Q: What does PBEsol+DMFT give for SnMoSSe3 [P3m1] (at a pressure of 1.5 GPa)?
A: The max. long-lived d moment (PM state) is 0.397 Bohr magnetons, the max. d-shell μ_inst is 1.919 Bohr magnetons and the quasiparticle mass renormalisation is 1.346.

Task: estimate the PBEsol+DMFT result for FeLaC [P4/nmm].
Answer: max. long-lived d moment (PM state) 0.252 Bohr magnetons, max. d-shell μ_inst 1.730 Bohr magnetons and quasiparticle mass renormalisation 1.194

Q: What does PBEsol+DMFT give for Al2AgV [P4/mmm]?
A: The max. long-lived d moment (PM state) is 0.246 Bohr magnetons, the max. d-shell μ_inst is 1.857 Bohr magnetons and the quasiparticle mass renormalisation is 1.246.

Q: What does PBEsol+DMFT give for beta-molybdenum digermanide [I4/mmm]?
A: The max. long-lived d moment (PM state) is 0.029 Bohr magnetons, the max. d-shell μ_inst is 1.712 Bohr magnetons and the quasiparticle mass renormalisation is 1.068.

Q: What does PBEsol+DMFT give for RhNbGe [F-43m]?
A: The max. long-lived d moment (PM state) is 0.006 Bohr magnetons and the max. d-shell μ_inst is 1.709 Bohr magnetons.

Q: What does PBEsol+DMFT give for CuBa2O3 [Immm] (biaxial ε∥ = +1.5%, (001) plane)?
A: The max. long-lived d moment (PM state) is 0.044 Bohr magnetons, the max. d-shell μ_inst is 0.680 Bohr magnetons and the quasiparticle mass renormalisation is 1.171.

Q: What does PBEsol+DMFT give for Ti8CO [Fm-3m]?
A: The max. long-lived d moment (PM state) is 0.374 Bohr magnetons, the max. d-shell μ_inst is 1.720 Bohr magnetons and the quasiparticle mass renormalisation is 1.285.

Q: What does PBEsol+DMFT give for Cu2CdTiS2Se2 [Fmm2]?
A: The max. long-lived d moment (PM state) is 0.000 Bohr magnetons and the max. d-shell μ_inst is 1.486 Bohr magnetons.

Q: What does PBEsol+DMFT give for Ti4SiC2S [P-6m2]?
A: The max. long-lived d moment (PM state) is 0.071 Bohr magnetons, the max. d-shell μ_inst is 1.560 Bohr magnetons and the quasiparticle mass renormalisation is 1.103.

Task: estimate the PBEsol+DMFT result for Al2Ti [P6/mmm].
Answer: max. long-lived d moment (PM state) 0.314 Bohr magnetons, max. d-shell μ_inst 1.690 Bohr magnetons and quasiparticle mass renormalisation 1.241

Task: estimate the PBEsol+DMFT result for IrNiCo2Zr2 [C2/m].
Answer: max. long-lived d moment (PM state) 0.292 Bohr magnetons, max. d-shell μ_inst 1.497 Bohr magnetons and quasiparticle mass renormalisation 1.328

Q: What does PBEsol+DMFT give for TiSc2N2 [R-3m] (in the unit cell of Sc2ZrN2)?
A: The max. long-lived d moment (PM state) is 0.087 Bohr magnetons, the max. d-shell μ_inst is 1.428 Bohr magnetons and the quasiparticle mass renormalisation is 1.068.